* PbAgTl2Br6 (P21/c, No. 14): r2SCAN+rVV10 product of resistivity and electron mean free path along the least favourable axis 97.5 ×10⁻¹⁶ Ω m²
* Ru2Ir (Cmcm): DFT (r2SCAN) product of resistivity and electron mean free path along the least favourable axis 7.22 ×10⁻¹⁶ Ω m²
* beta-Rh2As: DFT (r2SCAN) product of resistivity and electron mean free path along the least favourable axis 22.2 ×10⁻¹⁶ Ω m²
* Pt2Ni2ZrHf2As4 (Pm, No. 6): DFT (r2SCAN) product of resistivity and electron mean free path along the least favourable axis 147 ×10⁻¹⁶ Ω m²
* Sc2Mg2CuAu2Zn (P-4m2): DFT (r2SCAN) product of resistivity and electron mean free path along the least favourable axis 11.7 ×10⁻¹⁶ Ω m²
* SnGa2Ag5 (Immm, No. 71): DFT (r2SCAN) product of resistivity and electron mean free path along the least favourable axis 13.8 ×10⁻¹⁶ Ω m²
* ZnPd6Sb (P4/mmm, No. 123): DFT (r2SCAN) product of resistivity and electron mean free path along the least favourable axis 16.0 ×10⁻¹⁶ Ω m²
* LaNbGa (P4/nmm): DFT (r2SCAN) product of resistivity and electron mean free path along the least favourable axis 44.2 ×10⁻¹⁶ Ω m²
* MnAg5Br12 (C2/m, No. 12): r2SCAN+rVV10 product of resistivity and electron mean free path along the least favourable axis 86.0 ×10⁻¹⁶ Ω m², current spin polarization 88 %
* Ir5TaTi4 (P4/mmm, No. 123): DFT (r2SCAN) product of resistivity and electron mean free path along the least favourable axis 13.0 ×10⁻¹⁶ Ω m²
* GaZn4La2Si3 (P-4m2, No. 115): DFT (r2SCAN) product of resistivity and electron mean free path along the least favourable axis 48.7 ×10⁻¹⁶ Ω m²
* Cu4HfSi2 (P42/mnm, No. 136): DFT (r2SCAN) product of resistivity and electron mean free path along the least favourable axis 16.7 ×10⁻¹⁶ Ω m²